Simulation summary

DFT-PBEsol gives ordered Cs0.5Na0.5PbBr3 [P4/mmm] (at 3 GPa) a lattice parameter along the a axis of 5.618 Å, a lattice parameter c of 11.35 Å, a calculated density of 4.866 g cm⁻³, a nearest-neighbor distance averaged over all atoms of 3.032 Å, a minimum distance from Cs to its nearest neighbors of 3.973 Å and a longest Cs bond length in the first coordination shell of 4.266 Å.

DFT-PBEsol predicts that ZrTa2 [I4/mmm] (+1.5% uniaxial strain along [001]) has a lattice parameter along the a axis of 3.331 Å, a lattice parameter c of 10.41 Å, a calculated density of 13.03 g cm⁻³, a nearest-neighbor distance averaged over all atoms of 2.847 Å, a minimum distance from Ta to its nearest neighbors of 2.763 Å and a longest Ta bond length in the first coordination shell of 3.331 Å.